Calculated properties

compound	system	theory	remark	computed change in the band gap on doping (between the host-like band edges) [eV]
O-site-doped ZnO (P63mc, [I]/([I]+[O]) = 2.78%, N_I = 1.2×10²¹ cm⁻³)	periodic dopants in the neutral charge state, lattice vectors of the r2SCAN-relaxed undoped host, spin-orbit effects omitted	r2SCAN	the same calculation in HSE06 missed its lab check	0.007
SnO2 (P42/mnm) with Zr on 4.17% of the Sn sites (1.1×10²¹ cm⁻³)	periodic array of neutral dopants, at the undoped r2SCAN lattice, no spin-orbit coupling	LAK on r2SCAN geometries	the same calculation in HSE06 missed its lab check	0.181